Simulation summary

Sn₂GeS₆ in P3̄1m, no. 162
functional: r²SCAN+rVV10
density: 4.19 g/cm³
energy above competing phases: 53 meV/atom
cohesive energy: 3.70 eV/atom

LaPdSi₃ in I4mm, no. 107
functional: r2SCAN
density: 5.95 g/cm³
energy above competing phases: 5 meV/atom
cohesive energy: 5.13 eV/atom
states at Fermi level: 0.25 per eV per atom

LiBeN in P4/nmm, no. 129
functional: r2SCAN
density: 2.32 g/cm³
energy above competing phases: 31 meV/atom
cohesive energy: 4.36 eV/atom

Hf₂In₂N in P3̄m1, no. 164
functional: r2SCAN
density: 10.97 g/cm³
energy above competing phases: 130 meV/atom
cohesive energy: 5.26 eV/atom
states at Fermi level: 0.50 per eV per atom

LaHBr in R-3m
functional: vdW-DF-cx
density: 5.10 g/cm³
energy above competing phases: -18 meV/atom
states at Fermi level: 0.20 per eV per atom

BiCl3 in Pnma
functional: r²SCAN+rVV10
density: 5.04 g/cm³
cohesive energy: 2.84 eV/atom
observed: BiCl3 (Pna21): cohesive energy 951.2 kJ/mol (298 K, enthalpy of atomisation at 298.15 K); BiCl3 (phase not stated): density 4.75 g/cm³ (298 K)

AuPS₄ in C2, no. 5
functional: optB86b-vdW
density: 4.10 g/cm³
energy above competing phases: 15 meV/atom

RbAl(OH)4 in I-4
functional: r2SCAN
density: 2.45 g/cm³
cohesive energy: 4.25 eV/atom

RhSn₂ in Cmce, no. 64
functional: r2SCAN
density: 9.19 g/cm³
energy above competing phases: -34 meV/atom
cohesive energy: 4.39 eV/atom
states at Fermi level: 0.29 per eV per atom
observed: RhSn2 (CoGe2 type): density 9.39 g/cm³ (low-temperature form)

InHf2Te4 in R3m
functional: r²SCAN+rVV10
density: 7.76 g/cm³
energy above competing phases: 72 meV/atom
cohesive energy: 4.49 eV/atom
states at Fermi level: 0.43 per eV per atom

La₃Mg₃Ni₂Au in P6̄, no. 174
functional: r2SCAN
density: 6.36 g/cm³
energy above competing phases: 9 meV/atom
cohesive energy: 3.67 eV/atom
states at Fermi level: 0.77 per eV per atom

Y₂Fe in I4/mcm, no. 140
functional: PBE
density: 5.39 g/cm³
cohesive energy: 4.34 eV/atom
states at Fermi level: 1.32 per eV per atom